Computed values

1. NaNCO (R3m), (11-20) surface, 8.6 Å film: r²SCAN electron affinity 1.26 eV
2. Sn2S3Se (No. 6), two-dimensional structure, thickness 1 layer: r2SCAN+rVV10 (remark: doubtful) electron affinity 5.19 eV
3. Cs5RbCl6(10-10) (No. 164), thickness t = 8.4 Å: HSE06@PBE electron affinity 1.71 eV
4. hexagonal-diamond Ge(11-20), H-terminated 12.0 Å slab: LDA electron affinity 3.47 eV
5. hexagonal ZnS(10-10), thickness t = 13.3 Å: HSE06@PBE electron affinity 3.54 eV [measured: ZnS (phase not stated): electron affinity = 3.9 eV (300 K)]
6. GaAl4As5(1 0 0) (No. 44), thickness t = 6.0 Å: GGA-PBE electron affinity 5.02 eV
7. Bi2Te3 (No. 166), two-dimensional structure, thickness 1 layer: HSE06@PBE electron affinity 4.11 eV [measured: Bi2Te3 (R-3m): electron affinity = 5.2 eV]
8. AlN(1 1 0) (No. 216), thickness t = 4.6 Å: GGA-PBEsol electron affinity 3.62 eV [measured: AlN (P63mc): electron affinity = 1.9 eV]
9. Sc2AlN3(0 1 0) (No. 15), thickness t = 13.9 Å: GGA-PBEsol electron affinity 3.56 eV
10. MgTe(10-10) (No. 186), thickness t = 3.9 Å: GGA-PBEsol electron affinity 3.03 eV
11. KMgSb(1 0 0) (No. 129), thickness t = 9.7 Å: vdW-DF-cx electron affinity 2.18 eV
12. stishovite (SiO2) (P42/mnm), (100) surface, 12.7 Å film: GGA-PBEsol electron affinity 4.01 eV [measured: SiO2 (phase not stated): electron affinity = 0.9 eV]
13. θ-Al2O3(1 0 0), thickness t = 5.8 Å: GGA-PBE electron affinity 2.78 eV [measured: Al2O3 (phase not stated): electron affinity = 1 eV]
14. AlBNP(11-20) (No. 156), thickness t = 7.9 Å: GGA-PBE electron affinity 3.49 eV
15. MgGeBr6 (No. 146), two-dimensional structure, thickness 1 layer: r²SCAN electron affinity 5.57 eV
16. vacancy-ordered double perovskite Cs2SnCl6(1 1 0), thickness t = 7.3 Å: HSE06@PBE electron affinity 3.85 eV
17. SnSe2, two-dimensional structure: r2SCAN+D3(BJ)-ATM electron affinity 5.21 eV
18. ZrO2(1 0 1) (No. 137), thickness t = 14.7 Å: r2SCAN+D3(BJ) electron affinity 2.89 eV [measured: ZrO2 (phase not stated): electron affinity = 2.5 eV]
19. HfMoO5(1 0 0) (No. 31), thickness t = 7.7 Å: PBE0@PBE electron affinity 4.07 eV
20. Li4GeSiS6(0 1 0) (No. 8), thickness t = 5.9 Å: HSEsol electron affinity 3.06 eV
21. diaspore (HAlO2) (Pnma), (010) surface, 5.7 Å film: HSE06@PBE electron affinity 2.35 eV
22. AlBN2 (Pmc21), (010) surface, 5.0 Å film: HSE06@PBE electron affinity 2.91 eV
23. TiAsI (No. 156), two-dimensional structure, number of layers: 2: HSEsol (remark: doubtful) electron affinity 5.43 eV
24. alpha-quartz GeO2(0001), thickness t = 5.6 Å: GGA-PBEsol electron affinity 5.55 eV